Computed values

With transition-state theory on rev-vdW-DF2//r2SCAN+rVV10 (no better than guessing on published processes), we obtain for the initial uptake of bis(cyclopentadienyl)dimethylhafnium after the inhibitor acetylacetone (enol) (100 Pa; a layer with a one-molecule gap in each cell wherever it stays) on clean W(110) vs. a-Si3N4, σ(NH2) = 4.3 nm⁻², σ(NH) = 4.3 nm⁻² (precursor at 10 Pa) (remark: this method missed its lab check on sticking probabilities; first steps on ideal surfaces, not a film's selectivity; one patch of a glass that a learned potential made; the slab has a lower form; this approach missed its lab check on selectivity; uptake on W(110) is rough) a log10 of the uptake rate on W(110) over that on Si3N4 (150 °C) of 9.5.